Simulation summary

an independent-particle absorption spectrum (r2SCAN+U, shifted to G0W0's gap) predicts that MoO3 [R3c] (gap: G0W0, wavelength: 193, thickness: 500) has a calculated absorption onset relative to the band gap of 0.15 eV, a refractive index n (λ = 193 nm) of 1.62 and a Δn(193 nm) of 0.737. In experiments on MoO3 (Pnma), the refractive index is 2.3.
r2SCAN meta-GGA gives FePdAs [P2$_1$/m, no. 11] a site magnetic moment (max.) of 2.63 μB, a J$_s$ of 0.00 T, a Fermi-level spin polarization magnitude of 0.00 % and a lowest energy among non-FM spin configurations, referenced to FM of -57 meV per magnetic atom.
r2SCAN, for the best-conducting or the mean polarisation predicts that ZnHf$_2$Se$_4$ [Fd$\bar{3}$m, no. 227] has a lowest plasmon energy for the most conductive or the average polarisation of 1.63 eV.
r2SCAN meta-GGA predicts that a (101)-oriented surface of Cs$_4$KSiBiAs$_2$ [P2$_1$/m, no. 11] has a surface energy per unit area of 0.15 J/m².
r2SCAN meta-GGA predicts that Tl$_2$Ba$_2$Bi$_2$Mg$_{11}$F$_{34}$ [P$\bar{1}$, no. 2] (temperature: 300) has a lattice thermal conductivity along the c axis at 300 K (BTE, r2SCAN) of 1.25 W m⁻¹ K⁻¹.
r2SCAN meta-GGA predicts that NaZn$_2$ScO$_4$ [R$\bar{3}$m, no. 166] has an average volume per atom of 11.7 Å³/atom.
Boltzmann equation in r2SCAN, with Cs's mass set to 39.1 gives Cs4CdGa12Sb6P4 [I-43m] (temperature: 300, mass of: Cs, mass: 39.1) a mean fractional linewidth ⟨Γ/ω⟩ at T = 300 K from the phonon BTE (r2SCAN, one element assigned a different mass) of 0.84 %, a four-phonon contribution to the total scattering rate of heat-carrying phonons at 300 K with one element's mass modified (BTE, r2SCAN) of 3.3 % and a Λ$_{50}$ at 300 K (phonon BTE, r2SCAN, mass of one element changed) of 91.1 nm.
r2SCAN+rVV10 gives the (111) surface of Au2SiTe3 [Cc] (remark: may be polar) a surface energy per unit area of 0.44 J/m².
r2SCANh gives Al2AsP [P-4m2] an average volume per atom of 21.6 Å³/atom.
r2SCAN+rVV10 gives Sc2Ni2SnTe [P-4m2] a B$_0$ of 110 GPa.
r2SCAN meta-GGA predicts that a (100)-oriented surface of WO$_3$ (tungstia) [P2$_1$, no. 4] has a surface energy per unit area of 0.49 J/m².
phonons alone in r2SCAN, at 300 K predicts that Sc$_2$AsSe [P4/mmm, no. 123] (spin-orbit: if heavy) has a phonon-limited electrical resistivity at 300 K of 20.26 μΩ·cm and a conduction-electron mean free path at 300 K calculated with r2SCAN plus any correction for spin-orbit interaction of 7.8 nm.
r2SCAN meta-GGA predicts that a (001)-oriented surface of Sr$_2$Al [C2/m, no. 12] has a surface energy per unit area of 0.33 J/m².
r2SCAN meta-GGA gives CaMgCoH$_6$ [P4/nmm, no. 129] an average volume per atom of 8.2 Å³/atom.
r2SCAN meta-GGA gives Zr3Nb13 [Pm-3m] a crystallographic density D$_x$ of 8.16 g/cc, a cohesive energy of 6.22 eV/atom and a total DOS at the Fermi energy of 1.608 per eV per atom.
HSE06 hybrid DFT predicts that DyBiO$_2$Cl$_2$ [Pmma, no. 51] (remark: 4f levels left out) has a calculated bandgap of 4.84 eV.
r2SCAN meta-GGA gives YSb$_3$Te$_7$Se$_2$ [C222$_1$, no. 20] a B$_0$ of 21 GPa.
r2SCAN meta-GGA gives Tb$_5$Ge$_3$C [P6$_3$/mcm, no. 193] a crystallographic density D$_x$ of 8.31 g/cc, a decomposition energy (negative if stable) of 31 meV/atom and a total DOS at the Fermi energy of 0.76 per eV per atom.
r2SCAN+rVV10 predicts that As$_4$S$_6$ (arsenic sesquisulfide) [Fd$\bar{3}$m, no. 227] has a calculated smallest direct band-gap energy E$_g$,dir of 2.18 eV. In the lab, As4S6 (phase not stated) shows a smallest direct gap of 2.9 eV (single crystal, 10 K, strong direct-transition edge, optical absorption).
a learned potential, quasi-harmonic to first order, on a structure that the potential relaxed and DFT didn't gives ReIrSi4 [Cmce] a MLIP-predicted c-axis CTE at 300 K of 6.8 ppm/°C.
r2SCAN meta-GGA predicts that a (21$\bar{3}$1)-oriented surface of Nd$_3$Th$_4$N$_7$ [R3, no. 146] has a surface energy per unit area of 1.47 J/m².
r2SCAN meta-GGA predicts that K$_2$AlOHF$_5$ [P2, no. 3] has a calculated smallest direct band-gap energy E$_g$,dir of 5.82 eV.
r2SCAN+rVV10 predicts that Si$_3$B$_4$O$_{12}$ [P1, no. 1] has an average volume per atom of 11.6 Å³/atom.
DFT (PBEsol) predicts that a (11$\bar{2}$3)-oriented surface of BiAsSe$_2$ [R$\bar{3}$m, no. 166] has a work function of 4.51 eV.
r2SCAN+rVV10 gives CdSnS [Pmn2$_1$, no. 31] a crystallographic density D$_x$ of 5.18 g/cc, a decomposition energy (negative if stable) of 98 meV/atom, a cohesive energy of 3.03 eV/atom and a total DOS at the Fermi energy of 0.02 per eV per atom.
r2SCAN+U with independent particles and r2SCAN+U's gap, at long wavelengths predicts that AlCr$_{12}$Rh$_7$O$_{48}$ [R3, no. 146] has a long-wavelength birefringence in the independent-particle approximation of 0.002 and a n(0) (IPA) of 2.95.
HSE06 hybrid DFT gives Ba$_4$PtP$_2$ [I$\bar{4}$2d, no. 122] a calculated bandgap of 1.19 eV.
r2SCAN meta-GGA gives K$_4$NaLiP$_{18}$ [P1, no. 1] an average volume per atom of 26.3 Å³/atom.
r2SCAN meta-GGA predicts that KDP-type monoammonium arsenate has a magnetic moment per atom of 0.00 Bohr magnetons per atom.
HSE06 hybrid DFT predicts that RbSnBi [Pnma, no. 62] has a calculated smallest direct band-gap energy E$_g$,dir of 1.66 eV and a calculated SOC-corrected band gap of 1.35 eV.
DFT (PBEsol) gives YZr$_2$N$_3$ [P$\bar{3}$m1, no. 164] a B$_0$ of 234 GPa.
r2SCAN meta-GGA predicts that the (110) surface of CsAlTiO4 [F-43m] (remark: may be polar) has a surface energy per unit area of 2.04 J/m².